First-principles data

Within PBE+D3, ordered Mg0.5Zn0.5Se (P6_3mc) (remark: doubtful: it includes the strain energy of another functional's geometry) is found to have an enthalpy of formation of -0.96 eV/atom.